formula	symmetry	case	theory	remark	specific surface energy [J/m^2]	experimental value
PuIr2Si2	P4/nmm	(100) facet, 6.1 Å slab	DFT (PBEsol)	not the ground state	1.92	-
CdHgSSe	Pmn2_1	(100) facet, 10.6 Å slab	TPSS	doubtful: it includes the strain energy of another functional's geometry	0.16	-
V3CoNi2	P4/mmm	(101) facet, 9.8 Å slab	DFT (PBEsol)	-	3.25	-
SrCaNb2O6	I-42m	(100) surface, 8.4 Å film	hybrid DFT (HSE06)	doubtful: it includes the strain energy of another functional's geometry	1.28	-
La6GeSe5	C2/m	(010) facet, 19.3 Å slab	HISS	doubtful: it includes the strain energy of another functional's geometry	0.84	-
Fe7Si	I4/mmm	(100) facet, 3.9 Å slab	PBEsol+SOC	-	2.69	-
GaAl4P2As3	Imm2	(100) facet, 7.9 Å slab	PET-OMat-S (machine-learned potential)	-	0.73	-
HgSbP	P3m1	(11-20) facet, 9.6 Å slab	DFT (r2SCAN)	-	0.09	-
calcium carbonate-IIIb	P-1	(010) facet, 12.1 Å slab	DFT-LDA	doubtful: it includes the strain energy of another functional's geometry	0.59	CaCO3 (R-3c): surface energy 0.23 J/m² (single crystal, solid-vapour)
Pd2AuTe6	P-31m	(11-20) surface, 14.2 Å film	vdW-DF3-opt1	doubtful: it includes the strain energy of another functional's geometry	0.59	-
CaCuAs	P-62m	(10-10) surface, 17.5 Å film	DFT-LDA	doubtful: it includes the strain energy of another functional's geometry	1.13	-
Ru2Si	Pnma	(010) surface, 6.0 Å film	DFT (r2SCAN)	-	2.39	-
cadmium carbodiimide	R-3m	(11-20) facet, 12.3 Å slab	DFT (r2SCAN)	-	0.57	-
ZrAg2	I4/mmm	(100) facet, 3.5 Å slab	DFT-LDA	doubtful: it includes the strain energy of another functional's geometry	2.04	-
In2MnZr2S6	C2/m	(010) facet, 16.3 Å slab	SevenNet-0 (machine-learned potential)	not the ground state	0.59	-
In4GaAs2Sb3	I-4m2	(100) facet, 6.7 Å slab	DFT (PBEsol)	-	0.50	-
MgZn2S2Te	Imm2	(010) surface, 10.2 Å film	DFT (r2SCAN)	-	0.46	-
PdGa3	Cmcm	(100) facet, 5.1 Å slab	hybrid DFT (HSE06)	doubtful: it includes the strain energy of another functional's geometry	0.90	-
WP4	C2/c	(001) facet, 10.9 Å slab	DFT (r2SCAN)	-	1.04	-
TaPt	Pmma	(001) facet, 10.0 Å slab	hybrid DFT (HSE06)	doubtful: it includes the strain energy of another functional's geometry	2.48	-
NbW2Mo3	Cmmm	(010) facet, 19.0 Å slab	PET-MAD-S 1.6 (machine-learned potential)	-	3.82	-
MgIrZn2	I4/mmm	(100) facet, 7.6 Å slab	DFT (PBEsol)	-	1.60	-
MgZn4O5	Immm	(010) facet, 8.5 Å slab	DFT (PBEsol)	-	0.81	-
Co2AuCuSn4	P-3m1	(10-10) facet, 10.5 Å slab	SevenNet-0 (machine-learned potential)	-	0.79	-